At the DFT-r2SCAN level, GeNb₉O₉Br₂₀F (Cm, no. 8) shows a formation energy per atom of -1.71 eV/atom. According to DFT-r2SCAN, Mo₄TcSiB₂ (I4/mcm, no. 140) has a formation energy per atom of -0.40 eV/atom. At the rev-vdW-DF2 level, ZrMo₆O₂₀ (C2/m, no. 12) shows a formation energy per atom of -2.20 eV/atom. According to DFT-r2SCAN, ordered Ba₀.₅Sr₀.₅La₂BeO₅ (P2₁, no. 4) has a formation energy per atom of -3.36 eV/atom.